Computed values

We ran r2SCAN meta-GGA on Pb on Zr's site in ZrO2 in P42/nmc and found that its Bader charge of the Pb atom (defect charge 0) is 2.22 e and its Bader charge of the Pb atom (defect charge -2) is 1.45 e.
When Pb on B's site in h-BN in P63/mmc is calculated with r²SCAN+rVV10, the Bader charge of the Pb atom (defect charge +1) is 1.76 e and the Bader charge of the Pb atom (defect charge -1) is 1.12 e.
We ran r2SCAN meta-GGA on Pb on Si's site in 4H-SiC in P63mc (on the 2b site with 4 C neighbours at a mean 1.89 Å) and found that its Bader charge of the Pb atom (defect charge 0) is 1.17 e.
We ran r2SCAN meta-GGA on Pb on C's site in C in Fd-3m and found that its Bader charge of the Pb atom (defect charge +1) is 1.40 e and its Bader charge of the Pb atom (defect charge 0) is 1.36 e.